Calculated properties

the aqueous cleavage of the Si-N bond of Si(OH)2-NH in the ring Si(OH)2NH(SiH2NH) (a cluster model of silicon nitride) by water (in neat water with 3 additional explicit waters, associative route) was studied in r2SCAN-D4/SMD//B3LYP-D4 (remark: this method missed its lab check; the change with temperature is unreliable; ωB97M-V's Si-N barriers are far below those from measured etch rates), where its log10 of the Eyring rate per bond in s⁻¹ (80 °C, in pure water) equals 6.4 and its log10 of the Eyring rate per bond in s⁻¹ (160 °C, in pure water) equals 5.9. Within DFT (r2SCAN), a S-on-N substitution (S$_{\mathrm{N}}$) in β-Si$_3$N$_4$ (charge +1, C3h symmetry, atom: the defect's S, with 3 Si as neighbours) is found to have an on-site force constant (stiffest axis, with all other atoms held) of 29.7 eV/Å², an on-site force constant (middle axis, with all other atoms held) of 29.7 eV/Å² and an on-site force constant (softest axis, with all other atoms held) of 6.96 eV/Å². Within rev-vdW-DF2, the reaction Ru(dmbd)(CO)3* → Ru(CH3C(CH)C(CH2)CH3)(CO)3* + H* on Ru/Si-terminated CsCl-type RuSi(110) (dmbd: 2,3-dimethylbutadiene) (remark: this method missed its lab check; the barrier may be too low, as DFT didn't follow the whole path) is found to have an activation barrier from the adsorbed reactant of 1.01 eV and an energy of the transition state relative to the gas-phase reactant of 0.21 eV. Within hybrid DFT (HSE06), Si:Hf$_{0.5}$Zr$_{0.5}$O$_2$, monoclinic P21/c, with Si on 3.12% of cation sites and uncompensated V_O on 1.56% of O sites (fully relaxed, single Zr$_{16}$Hf$_{15}$SiO$_{63}$ SQS) (remark: not checked against measurements) is found to have a mean static permittivity (at fixed strain) of 17.9, a mean optical permittivity of 4.53, a lowest principal static permittivity (at fixed strain) of 15.0, a middle principal static permittivity (at fixed strain) of 18.3 and a highest principal static permittivity (at fixed strain) of 20.3. Within rev-vdW-DF2, Ru(CH3CH)Cp(CO)2 adsorbed on Ru(10-15) (remark: some starts fell apart, so it may be short-lived) is found to have a shortest bond from adsorbate Ru to surface Ru of 2.67 Å, a shortest bond from adsorbate C to surface Ru of 2.05 Å, a shortest bond from adsorbate H to surface Ru of 1.92 Å, a shortest bond from adsorbate O to surface Ru of 2.32 Å, a longest C-C bond length within the adsorbate of 1.52 Å and a longest Ru-C bond length within the adsorbate of 2.50 Å. Within r2SCAN+rVV10 on rev-vdW-DF2 geometries, an ordered monolayer of the silanetriol C4H12O3Si (O-H* + R-Si(OH)3 → O-Si(OH)2R* + H2O, R = butyl) on hydroxylated α-quartz SiO$_2$(0001) (9.7 geminal silanols/nm²) (3.25 molecules per square nanometre, with 2 in the computational cell) (remark: this kind of calculation missed its lab check; such changes were mostly too negative; the silanes aren't cross-linked; includes a rearrangement of the surface) is found to have a change in work function on coating (the step in the vacuum level, with no band bending) of -0.30 eV. Within r2SCAN-D4//ωB97X-D3(BJ), the gas-phase dissociative ionization e⁻ + MoCpMe(CO) → MoCpMe + CO⁺ + 2 e⁻ (remark: not checked against measurements; a ground state's spin is unsure) is found to have a thermochemical threshold energy at 0 K of 15.77 eV. Within rev-vdW-DF2, the reaction MoOI3* → MoOI2* + I* on Si-terminated Mo3Si(110) is found to have a Mo-I distance in the transition state (breaking bond) of 4.04 Å, a magnitude of the transition state's imaginary frequency (rigid slab) of 31 cm-1, a net Bader charge on the adsorbate in the transition state of -1.62 e and a zero-point correction to the forward barrier of -0.02 eV. Within CCSD(T)//ωB97X-D3(BJ), the gas-phase dissociative ionization e⁻ + MoCpMe → MoCp⁺ + CH3 + 2 e⁻ (remark: not checked against measurements; some of this molecule's thresholds have a large triples correction) is found to have a thermochemical threshold energy at 0 K of 8.92 eV. An O atom (bonded to 2 Ga and 1 Zn; 2.84 Å from the defect) at interstitial H (charge -1; as H on metal; nearest metals Ga at 1.6 Å, Ga at 3.3 Å, Zn at 3.5 Å, Zn at 3.5 Å and Ga at 3.6 Å) in amorphous InGaZnO$_4$ with a low mass density of 4.75 g cm⁻³ was studied in DFT (r2SCAN) (remark: not checked against measurements; a learned potential made the glass; usually not the lowest form at this charge; includes a lasting rearrangement of the glass; without the cell's charged background, about 0.2 eV higher per unit of positive charge; with the core hole its sign may differ), where its initial-state O 1s binding-energy shift (relative to its element's mean in the defect-free film) equals -0.30 eV and its initial-state O 1s binding-energy shift (relative to the same atom without the defect) equals 0.02 eV. Within hybrid DFT (HSE06), a C self-interstitial (C$_{\mathrm{i}}$) in 4H-SiC (N↑ − N↓ equivalent to 2 μB at q = 0 and 1 μB at q = -1, higher-lying local minimum at q = -1) (remark: the spin is unsure; such energies were too low in their lab check) is found to have a vertical photoionization energy (electron release from charge -1) of 0.70 eV, a vertical emission energy if radiative (hole capture at charge -1) of 2.44 eV and a vertical photoionization energy (hole release from charge 0) of 3.12 eV. a shorted capacitor of polar (Pca21) Hf0.5Zr0.5O2 (001) between W(110) electrodes (8 cation planes thick, ordered alloy, bcc W strained to fit the film, abrupt single-domain model, polarization counted from cubic fluorite, with 1/2 O added for each outermost cation at its top interface) was studied in LDA on r2SCAN+rVV10 geometries (remark: not checked against measurements; such voltages were far off in lab checks, mostly with the wrong sign), where its built-in voltage (top electron barrier minus bottom, at zero displacement field) equals -0.14 V. c-Si (Fd-3m) at a substitutional In doping level of 2.3×10²⁰ cm⁻³ (atomic fraction 0.463%) (periodic dopants in the neutral charge state, lattice vectors of the r2SCAN-relaxed undoped host, spin-orbit effects omitted) was studied in TASK on r2SCAN geometries (remark: the same calculation in HSE06 missed its lab check), where its computed change in the band gap on doping (between the host-like band edges) equals -0.073 eV. initially bare CoSi2(111), ending in a Si-Co-Si trilayer, after adsorbing 0.9 F per nm² (1.10 nm^2 surface supercell) was studied in RPBE//r2SCAN+rVV10, where its work function equals 5.19 eV and its change in work function from the unmodified surface equals 0.14 eV. O$_2$ on fluorinated α-Al$_2$O$_3$(0001) with 15.3 bridging F/nm² (adsorbed as the whole molecule, 0.73 per square nanometre) was studied in r2SCAN+rVV10 (remark: not checked against measurements), where its adsorption energy (negative if bound) equals -0.11 eV. Within PBEsol on HSE06 geometries, Al on Si's site next to interstitial Ni in diamond cubic Si (Fd-3m) (charge 0, spin 1/2, about Cs symmetry, nucleus: Si with 4 Si at 2.34 to 2.36 Å, 4.48 Å from the atom with the most spin, mean of 2 alike) is found to have a net spin on the atom (in its Voronoi cell) of 0.020 electrons. the reaction Ir(C2H4)(Cp)* → Ir(C2H4)* + (Cp)* on Ir(111) was studied in r2SCAN+rVV10//rev-vdW-DF2 (remark: the same calculation in rev-vdW-DF2 missed its lab check; the barrier may be far too high, as the path may not begin at the reactant's lowest pose; DFT didn't follow the whole path), where its activation barrier from the adsorbed reactant equals 0.86 eV. hydrogen outdiffusion at the copper (111) surface (5 H* per cell, areal density 9.9 nm⁻², weakest-binding H emerging from its minimum-energy site ≤ 2.15 Å deep to its minimum-energy surface site, other H* staying adsorbed) was studied in BEEF-vdW on rescaled rev-vdW-DF2 geometries (remark: not checked against measurements; the saddle leads to a state with another adatom moved), where its overall barrier (without zero-point energy) equals 0.18 eV. Within rev-vdW-DF2, the reaction SiF4* → SiF3* + F* on Mo(110) (remark: not checked against measurements) is found to have a reaction energy (each species adsorbed separately) of -0.96 eV. Within transition-state theory on optB88-vdW//r2SCAN+rVV10, the reaction Ti(NMe2)4 → Ti(NMe2)3* + NMe2* (Ti(NMe2)4 = tetrakis(dimethylamido)titanium) on bare Co(0001) (0.84 nm² cell, gas at 10 Pa) (remark: r2SCAN+rVV10 missed its lab check on sticking probabilities; crowded by its periodic images; the saddle may be that of another motion) is found to have a log10 of the rate constant of the reaction from the adsorbed state in s⁻¹ (250 °C) of 8.6. gaseous InMe2(iPr) (name: isopropyldimethylindium) was studied in binary-encounter-Bethe (BEB) theory on Hartree-Fock orbitals with an ωB97M-V threshold (remark: not checked against measurements), where its total electron-impact ionization cross section at 70 eV equals 18.6 Å², its total electron-impact ionization cross section at 100 eV equals 18.1 Å², its total electron-impact ionization cross section at 200 eV equals 14.4 Å², its total electron-impact ionization cross section at 500 eV equals 8.56 Å² and its total electron-impact ionization cross section at 1000 eV equals 5.22 Å². A free-standing (111) slab, 0.5 nm thick, of TiSi$_2$ (Fddd) (a < b < c, 8 atomic layers thick, both surfaces Si-terminated, cut 0.28 Å above the next Si plane) was studied in RPBE on rescaled r2SCAN geometries (remark: not checked against measurements; partly reconstructed from the ideal cut), where its excess energy over the bulk crystal (0 K, surplus atoms referred to diamond Si) equals 0.547 eV/atom and its excess energy per nominal surface area (0 K, surplus atoms referred to diamond Si) equals 1.52 J/m². The reaction [C6H6N]* + Zr(NMe2)4 → NMe2* + [C6H6N]Zr(NMe2)3 (Zr(NMe2)4 = tetrakis(dimethylamido)zirconium) at a full inhibitor layer of aniline (bound by aniline → C6H6N* + ½ H2; 4.5 per nm²) on clean TiN (100) facet (simulation cell cross-section 1.78 nm²) was studied in optB88-vdW//r2SCAN+rVV10 (remark: not checked against measurements; from a constrained structure, not a true saddle; its electronic state is in doubt), where its activation barrier (from the adsorbed state) equals 4.29 eV. Within DFT (r2SCAN), interstitial Li in amorphous Ta$_3$N$_5$ (total charge +1, sample mean over the set of cells) (remark: a learned potential made the glass) is found to have a Bader charge of Li (at the transition state of migration) of 0.86 e, a net spin moment (at the transition state of migration) of 0 μB, a distance from Li to its nearest atom (at the transition state of migration) of 1.86 Å and a strain energy of the glass (at the transition state of migration) of 0.85 eV.